Compound, Space group, Functional, Lowest optical phonon at the zone centre (negative if imaginary) [cm⁻¹]
CoNi₃Cu₄, "Cmm2, no. 35", MACE-MPA-0 (machine-learned potential), 118.2